Relaxed structures from a DFT study of Zn2SnO4 (P4122) with Sb on 25% of the Sn sites (3.1×10²¹ cm⁻³); periodic array of neutral dopants, at the undoped r2SCAN lattice

They can include metastable forms, forms that only their symmetry keeps from distorting, and reference structures, such as a clean host or a free molecule. Many lattices were held, and may come from another functional.

A doped cell (16 O, 1 Sb, 3 Sn and 8 Zn atoms), relaxed in r2SCAN on the undoped crystal's lattice:
28
Lattice="6.133 0 0 0 6.133 0 0 0 8.6148" pbc="T T T"
O 4.539 0.07 0.046
Zn 0 1.375 0
Sb 3.066 1.432 0
O 4.533 2.913 0.075
Zn 1.577 4.57 1.1
O 3.196 1.573 2.041
O 6.078 1.558 2.077
Sn 4.721 3.073 2.166
O 3.223 4.563 2.233
O 6.087 4.578 2.202
Zn 4.768 6.13 2.172
Zn 1.547 1.557 3.235
O 4.561 3.206 4.232
Sn 3.066 4.706 4.307
Zn 0 4.761 4.307
O 4.571 6.081 4.25
O 1.572 3.206 4.382
O 1.562 6.081 4.365
Zn 4.585 1.557 5.38
Sn 1.412 3.073 6.448
O 0.046 4.578 6.413
O 2.91 4.563 6.382
Zn 1.365 6.13 6.443
O 0.055 1.558 6.538
O 2.937 1.573 6.573
Zn 4.556 4.57 7.515
O 1.6 2.913 8.539
O 1.594 0.07 8.568
